DFT results

- OH-terminated amorphous SiO2 (4.1 OH nm⁻²), bis(ethylcyclopentadienyl)ruthenium adsorbed on a full inhibitor layer of acetic acid (bound by AcOH + OH* → C2H3O2* + H2O; 3.4 per nm²), less one molecule per cell,, slab cell with a surface area of 1.45 nm²: optB88-vdW//r2SCAN+rVV10 (remark: not checked against measurements; one patch of a glass that a learned potential made; the slab has a lower form) molecular adsorption energy (negative if bound) -1.03 eV